- Pca2₁ ZrO2 with 6.25% Gd on cation sites, compensated by vacancies on 1.56% of O sites, (111) film at +1% biaxial strain, one quasi-random Zr30Gd2O63 cell, uniform polarization reversal through the tetragonal structure: r²SCAN+rVV10 (remark: not checked against measurements; the tetragonal structure is distorted) ferroelectric switching barrier 24.7 meV per formula unit, ΔE(reversed − initial), same dopant site occupancy 12.3 meV per formula unit, half the switched polarization along c 45.2 μC/cm², spontaneous polarization in the film thickness direction 25.9 μC/cm²
- polar orthorhombic (Pca21) HfO2 with Nb on 12.5% of the cation sites and N on 6.25% of the anion sites, stress-free, one quasi-random Hf28Nb4O60N4 cell, uniform polarization reversal with the polar and spacer layers swapping roles: r2SCAN meta-GGA (remark: not checked against measurements) ferroelectric switching barrier 68.6 meV per formula unit, ΔE(reversed − initial), same dopant site occupancy 36.0 meV per formula unit, half the switched polarization along c 52.8 μC/cm²
- polar orthorhombic (Pca21) HfO2 with Mg on 3.12% of the cation sites and compensating vacancies on 1.56% of the O sites, (111) film at +1% biaxial strain, one quasi-random Hf31MgO63 cell, uniform polarization reversal through the tetragonal structure: DFT (PBEsol) (remark: not checked against measurements; the tetragonal structure is distorted) ferroelectric switching barrier 58.6 meV per formula unit, ΔE(reversed − initial), same dopant site occupancy 7.3 meV per formula unit, half the switched polarization along c 48.3 μC/cm²
- wurtzite-type AlN with gadolinium substituted on 16.7% of the cation sites, (0001) film at -1% biaxial strain, one quasi-random Al40Gd8N48 cell, lowest unconstrained path found for polarization reversal in 48 formula units: DFT (PBEsol) (remark: not checked against measurements) ferroelectric switching barrier 64.4 meV per formula unit
- cation-codoped polar orthorhombic HfO2 containing Y (12.5% of cation sites) and Nb (12.5% of cation sites), stress-free, one quasi-random Hf24Y4Nb4O64 cell, uniform polarization reversal with the polar and spacer layers swapping roles: r²SCAN+rVV10 (remark: not checked against measurements; another path to the same state is lower) ferroelectric switching barrier 70.5 meV per formula unit
- polar orthorhombic (Pca21) Hf0.5Zr0.5O2 with C on 3.12% of the cation sites, stress-free, one quasi-random Zr16Hf15CO64 cell, uniform polarization reversal through the tetragonal structure: DFT (PBEsol) (remark: not checked against measurements; the tetragonal structure is distorted) ferroelectric switching barrier 82.6 meV per formula unit, ΔE(reversed − initial), same dopant site occupancy 0.1 meV per formula unit, half the switched polarization along c 52.0 μC/cm²
- wurtzite GaN with Zn on 8.33% of the cation sites and Nb on 4.17% of the cation sites, stress-free, one quasi-random Ga42Zn4Nb2N48 cell, lowest unconstrained path found for polarization reversal in 48 formula units: r2SCAN meta-GGA (remark: not checked against measurements) ferroelectric switching barrier 108.0 meV per formula unit
- Pca2₁ Hf0.5Zr0.5O2 with 18.8% Bi on cation sites, compensated by vacancies on 4.69% of O sites, stress-free, one quasi-random Hf13Zr13Bi6O61 cell, uniform polarization reversal with oxygen crossing the cation planes, through Pbcm: DFT-LDA (remark: not checked against measurements) ferroelectric switching barrier 124.5 meV per formula unit, ΔE(reversed − initial), same dopant site occupancy 15.9 meV per formula unit, half the switched polarization along c 61.2 μC/cm²
- polar orthorhombic (Pca21) ZrO2 with Y on 6.25% of the cation sites and compensating vacancies on 1.56% of the O sites, with the dopants filling adjacent cation planes in turn, normal to the polar phase's c axis, stress-free, Zr30Y2O63 cell, uniform polarization reversal with the polar and spacer layers swapping roles: DFT-LDA (remark: not checked against measurements) ferroelectric switching barrier 29.4 meV per formula unit, ΔE(reversed − initial), same dopant site occupancy 17.8 meV per formula unit, half the switched polarization along c 47.4 μC/cm²
- wurtzite-type AlN with scandium substituted on 41.7% of the cation sites, (0001) film at +2% biaxial strain, one quasi-random Al28Sc20N48 cell, uniform polarization reversal through the layered hexagonal structure: r2SCAN meta-GGA (remark: not checked against measurements) ferroelectric switching barrier 81.7 meV per formula unit, ΔE(reversed − initial), same dopant site occupancy -2.0 meV per formula unit
- Sr and Ti co-doped wurtzite GaN (12.5% and 12.5% of cation sites, respectively), stress-free, one quasi-random Ga36Sr6Ti6N48 cell, lowest unconstrained path found for polarization reversal in 48 formula units: r2SCAN meta-GGA (remark: not checked against measurements) ferroelectric switching barrier 77.4 meV per formula unit
- polar o-ZrO2 with 12.5% of the cations replaced by Te, stress-free, one quasi-random Zr28Te4O64 cell, uniform polarization reversal with the polar and spacer layers swapping roles: DFT (PBEsol) (remark: not checked against measurements) ferroelectric switching barrier 70.1 meV per formula unit, ΔE(reversed − initial), same dopant site occupancy 6.1 meV per formula unit, half the switched polarization along c 45.4 μC/cm²